Simulation summary

| formula | space group | system | theory | remark | IP [eV] | measured |
|---|---|---|---|---|---|---|
| Sr2Zr3O8(110) slab | C2/m | 16.9 Å slab | r2SCAN+D3(BJ) | - | 5.81 | - |
| ZrTeS4 | P2/m | atomically thin sheet, 3L | HISS+SOC | - | 6.43 | - |
| SrPb4Se5(010) slab | Immm | 9.2 Å slab | HSEsol | - | 4.88 | - |
| ordered Cd0.8Hg0.2Te(010) slab | Cm | 4.6 Å slab | WC | - | 5.36 | - |
| CdGeN2 | I-42d | (110) surface, 5.2 Å film | HSE06 | - | 6.10 | - |
| Ca5S4Se | C2/m | (100) surface, 11.6 Å film | MS1 | - | 3.80 | - |
| LaAlWO6 | P312 | (11-20) surface, 10.1 Å film | PBEsol | - | 7.02 | - |
| Cd3ZnS2Se2(010) slab | Amm2 | 15.8 Å slab | TASK | - | 5.16 | - |
| La2Pt2SbP(11-20) slab | P3m1 | 6.6 Å slab | r2SCAN | - | 3.80 | - |
| Sr4PbS5(100) slab | I4/mmm | 6.3 Å slab | HSE06 | - | 4.04 | - |
| Cs2SnCl4Br2(100) slab | I4/mmm | 7.5 Å slab | PBEsol | - | 6.93 | - |
| CdS(11-20) slab | R3m | 6.2 Å slab | HSE06 | - | 6.61 | CdS (P63mc): ionisation energy 7.21 eV |
| W4MoS6Te4 | Cm | atomically thin sheet, 2L | MS0 | doubtful | 4.43 | - |
| NaAgIn2Te4 | I-42m | (100) surface, 9.6 Å film | r2SCAN+rVV10 | - | 4.87 | - |
| Cu2GeSSe2(100) slab | Cmc21 | 11.5 Å slab | PBEsol | - | 4.76 | - |
| ZrS2Br2 | - | atomically thin sheet | HISS | - | 7.20 | - |